{"compound": "Mg1 Se3 Zn2", "space_group": "No. 115", "method": "DFT-PBEsol", "average volume per atom [Å^3/atom]": 23.6}
{"compound": "Al1 Hf1 Zr1", "space_group": "No. 6", "method": "DFT-PBEsol", "average DOS within approximately ±0.4 eV of the Fermi level [states/eV per atom]": 0.805, "highest Gamma-point phonon wavenumber of the calculated cell [cm^-1]": 325.3, "excess enthalpy over a mechanical mixture of P-62m Zr2Al and P-62m Hf2Al [meV per atom]": 10.01}
{"compound": "Ca3 La2", "space_group": "No. 12", "method": "DFT-PBEsol", "average volume per atom [Å^3/atom]": 37.9}
{"compound": "Ge1 Pt2 Si1 Ti2", "space_group": "No. 160", "method": "EV93", "electron effective mass [m0]": 0.56}
{"compound": "C7 Si4 Sn1", "space_group": "No. 1", "method": "DFT-r2SCAN", "density ρ [g cm⁻³]": 3.401, "mean distance to the closest neighbouring atom [angstrom]": 1.669, "lattice parameter a [angstrom]": 5.254, "b-axis lattice constant [angstrom]": 5.706, "cell length c [angstrom]": 6.100, "average C-site bond length (4 nearest neighbors) [angstrom]": 1.768}
{"compound": "N3 Sc1 W1", "space_group": "No. 6", "method": "DFT-HSE06", "theoretical minimum direct band gap [eV]": 1.411, "reciprocal of the direction-averaged inverse hole effective mass [m0]": 0.377}
{"compound": "YPdCu4", "space_group": "R3m", "method": "DFT-r2SCAN", "theoretical VBM–CBM gap [eV]": 0.00}
{"compound": "Al1 Ba1 Ni1 Pd1", "space_group": "No. 160", "method": "DFT-HSE06", "remark": "without LO-TO splitting", "maximum zone-center phonon frequency (no LO-TO splitting) [cm^-1]": 290}